DFT results

## gas-phase ion-pair formation e⁻ + CrO2HEt → CrO2H⁻ + C2H5⁺ + e⁻
ωB97M-V//ωB97X-D3(BJ) results
remark: not checked against measurements; unsure, as CCSD(T) disagrees; the double hybrid and the other functionals disagree
minimum energy thermochemically required for the reaction at 0 K: 7.00 eV

## am-InGaZnO4, O atom (bonded to 2 In and 1 Ga at 1.88 to 2.17 Å), pristine, quenched model 7
r²SCAN results
remark: such values missed their lab check; a learned potential made the glass
NQCC C_Q for ¹⁷O: 6.48 MHz
electric field gradient asymmetry parameter: 0.49

## alpha-quartz SiO2, H_{i}-C_{Si} complex, charge +1, C1 symmetry, local vibrational mode: the 6th highest of 6, mostly of atoms other than the defect's H and C, in a phonon gap
r²SCAN results
remark: its lab check passed, but had no case like this
harmonic frequency: 930 cm-1

## Ir in Fm-3m, free-standing 0.65 nm diameter [100] nanowire, 9 atoms per repeat, 300 K, current along the wire, by projection on atomic spheres
r²SCAN results
remark: magnetic here, unlike the bulk, perhaps spuriously; functionals differ widely on its moments; its moments gain little, and may vanish with more k-points; a lower magnetic state may have been missed
proportion of the total ballistic conductance G_bal on atoms with reduced coordination: 93.0 %

## the aqueous conversion of [AsO2(H3SiO4)(OH)]⁻ (tetrahedral, singlet, ligand bound by 1 O, protonated at O ×3) to [As(H3SiO4)(OH)5]⁻ (octahedral, singlet, ligand bound by 1 O, protonated at O ×3), balanced by liquid water; ligand, in any protonation state: silicate
ωB97M-V/SMD//B3LYP-D4 with 12 explicit outer waters and a learned potential's vibrations results
remark: not checked against measurements; unsure by about 10 kJ/mol
standard free energy change ΔG° at 25 °C: 39.0 kJ/mol

## HfO2:Y (12.5 cat%) in the monoclinic P21/c phase with compensating V_O on 3.12% of sites, 0 GPa, Hf28Y4O62 quasirandom supercell, single configuration
HSE results
average clamped static dielectric constant: 16.8
ε_min^S (static, smallest principal value): 14.8
intermediate principal static κ at fixed strain: 17.1
largest eigenvalue of the static dielectric tensor at fixed strain: 18.5

## an isolated pair of neutral H and B atoms, lowest electronic state found, head-on collision, by centre-of-mass energy
scalar-relativistic r2SCAN results
remark: not checked against measurements
distance of closest approach r0 at E = 1000 eV: 0.0550 Å

## Si(100)(2×1)-Cl, one Cl atop each dimer atom, etch step (*Ge)2(*GeCl)SiCl + Cl2(g) → (*Ge)2SiCl2 + *GeCl2 (Cl2 breaking the Si-Ge dimer bond; Ge in place of three of the site's Si neighbours), 1.18 nm² slab cell
ωB97M-V//r2SCAN+rVV10 results
remark: not checked against measurements
adsorption energy of the reactant in the initial state, negative when bound: -0.17 eV
energy of reaction, separated reactants to product: -1.52 eV
minimum ΔE_rxn over the sites sampled (separated reactants → product): -1.45 eV